Calculated properties

DFT (r2SCAN) gives CoRhIn2O8 (cobalt rhodium indium oxide) (P-1) a mean distance from Co to its 6 nearest neighbours of 1.860 Å.
DFT (r2SCAN) gives Au3CoNi2O6 (C2/m) (remark: not the ground state) a mean distance from Co to its 6 nearest neighbours of 1.912 Å and a mean distance from Ni to its 6 nearest neighbours of 1.977 Å.
DFT (r2SCAN) predicts that the Ta-Ni-Co-Cu compound TaNiCo2Cu2 (Imm2) has a mean distance from Co to its 6 nearest neighbours of 2.329 Å.
DFT (r2SCAN) gives ScMnFe2Co2 (Imm2) a mean distance from Co to its 6 nearest neighbours of 2.417 Å.
DFT (r2SCAN) gives Ti4Co7Ni (P2/m) a mean distance from Co to its 6 nearest neighbours of 2.328 Å and a mean distance from Ni to its 6 nearest neighbours of 2.334 Å.